Computed values

Calculations on Ba2Cu2BiSb in P-4m2 with DFT (PBEsol) yield a lowest optical-branch frequency at the BZ center (negative for an imaginary mode) of -34.53 1/cm.